We ran r²SCAN on orthorhombic Pd2B (Pnnm) and found that its electron-phonon interaction constant λel-ph is 0.33, its proportion of the total e-ph coupling strength λ carried by the three lowest-lying branches is 51 %, its superconducting Tc is 0.00 K, its superconducting critical temperature Tc (anisotropic calculation) is 0.00 K, its γ (with electron-phonon mass enhancement) is 2.5 mJ/(K² mol of formula units) and its density of states at the Fermi level for both spins is 0.27 per eV per atom.
We ran r²SCAN on Sc3Se2S2 (C2/m) and found that its electron-phonon interaction constant λel-ph is 0.24, its proportion of the total e-ph coupling strength λ carried by the three lowest-lying branches is 12 %, its superconducting Tc is 0.00 K, its superconducting critical temperature Tc (anisotropic calculation) is 0.00 K, its γ (with electron-phonon mass enhancement) is 5.8 mJ/(K² mol of formula units) and its density of states at the Fermi level for both spins is 0.28 per eV per atom.